[G0W0 with the Bethe-Salpeter equation (from r2SCAN)] CaLaThB₃N₆ in P1̄, #2: energy of the lowest direct exciton by G0W0 and the Bethe-Salpeter equation = 3.45 eV
[r2SCAN meta-GGA] Y₄MnFe₃O₁₂ in P2₁/c, #14: energy of formation = -2.9 eV/atom